First-principles data

DFT (PBEsol) gives a sheet of As (+1% uniaxial strain in its plane, at right angles to a shortest lattice vector) a valence band maximum below the vacuum level of 4.10 eV. PBE0@PBE predicts that a sheet of HfZrAs2I2 (remark: doubtful) has a valence band maximum below the vacuum level of 5.07 eV. r2SCAN meta-GGA predicts that an atomically thin sheet of molybdenum(IV) telluride has a valence band maximum below the vacuum level of 5.07 eV. r2SCAN meta-GGA gives a sheet of MgZnBr4 (on the lattice of MgCdBr4) a valence band maximum below the vacuum level of 7.69 eV. r2SCAN meta-GGA predicts that an atomically thin sheet of Se2SnZn (remark: doubtful) has a valence band maximum below the vacuum level of 6.47 eV. HSE06@PBE gives an atomically thin sheet of MoS4W (uniaxial Δa/a0 = +3.2%, with a the shortest lattice vector) a valence band maximum below the vacuum level of 6.03 eV. DFT-LDA gives an atomically thin sheet of gallium monosulfide (lattice fixed to that of GaSe) a valence band maximum below the vacuum level of 6.14 eV. r2SCAN meta-GGA gives an atomically thin sheet of SSeSn (in-plane strain: +2.4%, biaxial) (remark: doubtful) a valence band maximum below the vacuum level of 6.65 eV.